{"compound": "ordered Mg₂Sn₀.₅Si₀.₅", "space_group": "P4/mmm", "method": "DFT-PBE", "K0 [GPa]": 47}
{"compound": "ordered Ge₀.₇₅Sn₀.₂₅", "space_group": "P4̄m2", "method": "DFT-PBEsol", "K0 [GPa]": 59}
{"compound": "AlB2-type titanium diboride", "method": "DFT-PBEsol", "K0 [GPa]": 266, "experiment": "bulk modulus = 240 GPa (hexagonal, from single-crystal elastic constants)"}
{"compound": "CsSnAs", "space_group": "P63mc", "method": "DFT-PBEsol", "K0 [GPa]": 27}
{"compound": "LaRuC", "space_group": "P4/nmm", "method": "DFT-PBEsol", "K0 [GPa]": 64}
{"compound": "Al₂NbRu₃", "space_group": "P4/mmm", "method": "PET-OMAD-S (machine-learned potential)", "K0 [GPa]": 214}
{"compound": "ordered AlAs₀.₂₅P₀.₇₅", "space_group": "P4̄3m", "method": "PET-OMAD-S (machine-learned potential)", "K0 [GPa]": 78}
{"compound": "HgZn2SeTe2", "space_group": "I-4m2", "method": "DFT-PBEsol", "K0 [GPa]": 51}